Computed values

Formula, Space group, Theory, Volume-normalized absorption cross section of a small nanosphere in water (400–700 nm) [μm²/μm³], Volume-normalized absorption cross section of a small nanosphere in water (700–1350 nm) [μm²/μm³]
MgAu5Te, P4/mmm, r2SCAN meta-GGA, 21, 3.9